compound & space group & case & method & remark & pairwise interaction energy ΔE_int (positive = repulsive) [eV] \\
\hline
Sc4ZnPt7 & P1 & close pair & PET-MAD-S 1.6 (machine-learned potential) & - & 0.020 \\
orthorhombic Ta12Ag2Ir13 & Fmm2 & mid pair & HSE06 & doubtful: it includes the strain energy of another functional's geometry & -0.075 \\
monoclinic SnPd7Te8 & P2/m & mid pair & MACE-MPA-0 (machine-learned potential) & - & -0.208 \\
triclinic Au2Ag2GaSn7 & P1 & far configuration & MS-B86bl & doubtful: it includes the strain energy of another functional's geometry & 0.015 \\
triclinic Mg4Al2Ta2SeN7 & P1 & far configuration & HISS & doubtful: it includes the strain energy of another functional's geometry & -0.660 \\
monoclinic W4SiSe7 & Cm & far configuration & r²SCAN+rVV10 & - & -0.033 \\
trigonal Ta6GeSe11 & P31m & mid pair & MACE-MPA-0 (machine-learned potential) & doubtful: it includes the strain energy of another functional's geometry & -1.250 \\
monoclinic ZnIn5As5Sb & C2 & near pair & LDA & doubtful: it includes the strain energy of another functional's geometry & -0.012 \\